## CdGaPSe in #160
DFT (r2SCAN) results
electron effective mass m*: 0.09 m_0

## ordered Ga0.5Al0.5P0.5As0.5 in #156
WC results
electron effective mass m*: 0.10 m_0

## ordered RbTa0.5Nb0.5O3 in #44, at the lattice parameters of K2TaNbO6
hybrid DFT (HSE06) results
electron effective mass m*: 0.47 m_0

## PbBi2S4 in Cmcm
DFT (PBEsol) results
electron effective mass m*: 0.19 m_0